CuIn (space group #221)
functional: LDA
remark: doubtful: it includes the strain energy of another functional's geometry
relative energy vs. the P4/mmm polymorph: 8.26 meV atom⁻¹